First-principles data

According to optB88-vdW, a neutral Mo-site vacancy in MoReS2Te2 (Imm2) (24-atom cell, from the pure elements) (remark: doubtful: it includes the strain energy of another functional's geometry) has a formation energy of 2.5 eV.
At the AM05 level, a neutral Mg-site vacancy (next to 4 Ga, 4 K and 6 Mg) in K2Mg3Ga3 intermetallic (R3m) (32-atom cell, from the pure elements) (remark: doubtful: it includes the strain energy of another functional's geometry) shows a formation energy of 0.1 eV.
According to r2SCAN, a neutral N-site vacancy in NaScNCl (R3m) (52-atom cell, from the pure elements) has a formation energy of 4.7 eV.
According to rVV10, a neutral Ge-on-Sb antisite in ScGe2SbTe5 (P3m1) (36-atom cell, from the pure elements) has a formation energy of -0.1 eV.
At the r2SCAN level, a neutral S-site vacancy (next to 2 Sn) in strontium tin sulfide SrSnS3 (Pnma) (40-atom cell, from the pure elements) shows a formation energy of 1.9 eV.
At the SevenNet-l3i5 (machine-learned potential) level, a neutral N-site vacancy (next to 1 In and 5 Sc) in ordered Sc0.6In0.4N (C2/m) (30-atom cell, from the pure elements) shows a formation energy of 3.1 eV.
According to PBE, a neutral Te self-interstitial in Hf4SSe6Te (Pm) (24-atom cell, from the pure elements) (remark: doubtful: it includes the strain energy of another functional's geometry) has a formation energy of 3.1 eV.
At the PET-OMat-S (machine-learned potential) level, a neutral Cu-site vacancy in CoCu2Al intermetallic (R-3m) (36-atom cell, from the pure elements) shows a formation energy of 1.1 eV.
According to MACE-MPA-0+D3(BJ) (machine-learned potential), a neutral S-site vacancy (site 1 of 3) in ordered WS1.5Se0.5 (Pmm2) (24-atom cell, from the pure elements) has a formation energy of 3.2 eV.
According to PBE, a neutral Sb-on-Fe antisite in SbFeO3 (R3m) (30-atom cell, from the pure elements) (remark: doubtful) has a formation energy of 1.0 eV.
At the PBEsol level, a neutral Sb-site vacancy in Pd2SbHg (Fm-3m) (32-atom cell, from the pure elements) (remark: doubtful: it includes the strain energy of another functional's geometry) shows a formation energy of 1.6 eV.
According to r2SCAN, a neutral Se self-interstitial in B3 BeSe (32-atom cell, Be-rich) (remark: doubtful) has a formation energy of 6.2 eV.
At the r2SCAN level, a neutral Al vacancy (site 3 of 5) in NbMoAl10 (P312) (36-atom cell, from the pure elements) shows a formation energy of 2.0 eV.
According to SevenNet-l3i5 (machine-learned potential), a neutral F-site vacancy (site 2 of 3) in sodium lithium fluoride Na5LiF6 (P-3m1) (36-atom cell, from the pure elements) has a formation energy of 5.3 eV.
At the r2SCAN level, a neutral Fe-on-Hf antisite in C15 HfFe2 (Fd-3m) (24-atom cell, Hf-rich) (remark: doubtful: it includes the strain energy of another functional's geometry) shows a formation energy of 1.2 eV.
According to PBE, a neutral Si-on-Ge antisite defect in WGeSi (I4mm) (27-atom cell, from the pure elements) has a formation energy of -0.6 eV.
According to LDA, a neutral Sn-on-Ge antisite defect (site 1 of 2) in ordered Sn0.25Ge0.75O2 (Cmmm) (24-atom cell, from the pure elements) has a formation energy of 0.7 eV.
At the PBEsol level, a neutral O self-interstitial in ordered Zr0.25Ti0.75O2 (Pm) (24-atom cell, from the pure elements) shows a formation energy of 0.6 eV.
According to PBE, a neutral S self-interstitial in Pb7S6Se (C2/m) (28-atom cell, from the pure elements) has a formation energy of 1.4 eV.
At the LAK level, a neutral O vacancy (next to 3 Mg and 1 Zn) in MgZnO2 (R3m) (28-atom cell, from the pure elements) (remark: doubtful: it includes the strain energy of another functional's geometry) shows a formation energy of 6.0 eV.
At the PBE level, a neutral interstitial B atom in scandium zinc silicide ScZnSi (P-6m2) (36-atom cell, from the pure elements) (remark: doubtful) shows a formation energy of 1.4 eV.
According to PBEsol, a neutral Mo-on-W antisite defect (next to 8 W) in ordered W0.6Mo0.4 (I4/mmm) (25-atom cell, W-rich) has a formation energy of 0.0 eV.
At the PBEsol level, a neutral N-site vacancy in willemite-II Si3N4 (28-atom cell, N-rich) shows a formation energy of 5.4 eV.
According to LDA, a neutral Mg-on-Sn antisite defect in magnesium tin bromide MgSn2Br6 (P-31m) (27-atom cell, from the pure elements) has a formation energy of -2.2 eV.
At the PBEsol level, a neutral Ni-site vacancy in palladium nickel silicide PdNiSi2 (Pmn2_1) (32-atom cell, from the pure elements) shows a formation energy of 2.0 eV.
According to PET-OMat-S (machine-learned potential), a neutral Ta-on-W antisite defect in tantalum tungsten carbide TaW2C3 (P-6m2) (24-atom cell, from the pure elements) has a formation energy of -0.1 eV.
According to PET-OMat-S (machine-learned potential), a neutral Ge self-interstitial in ordered Ge0.125Sn0.875 (P-43m) (32-atom cell, Sn-rich) has a formation energy of 1.4 eV.
At the rev-vdW-DF2 level, a neutral Mo-site vacancy (next to 3 S and 3 Te) in ordered MoS1.5Te0.5 (P3m1) (24-atom cell, from the pure elements) shows a formation energy of 3.7 eV.
According to PBE, a neutral Al-site vacancy (site 3 of 8) in ordered AlP0.375As0.625 (R3m) (48-atom cell, from the pure elements) (remark: doubtful: it includes the strain energy of another functional's geometry) has a formation energy of 4.9 eV.
According to PET-OMat-S (machine-learned potential), a neutral Si-on-C antisite defect (site 5 of 5) in Si6C5Ge (Cm) (24-atom cell, from the pure elements) has a formation energy of 3.0 eV.
According to PBEsol, a neutral Mn-on-Ga antisite defect in MnPtGa intermetallic (P6_3/mmc) (36-atom cell, from the pure elements) has a formation energy of 1.7 eV.
At the PBEsol level, a neutral N self-interstitial in delta3-MoN (32-atom cell, Mo-rich) shows a formation energy of 8.2 eV.